Q: What does r2SCAN meta-GGA give for LaHgAlTe₄ in I222, no. 23?
A: The formation energy is -0.9 eV per atom.

Q: What does DFT (PBE) give for CsVN₂ in Fd3̄m, no. 227?
A: The formation energy is -0.8 eV per atom.